Simulation summary

BaCa₃O₁₂Ru₄ (Pm)
functional: MS-PBEl
remark: doubtful
net magnetization: 0.40 μ_B/atom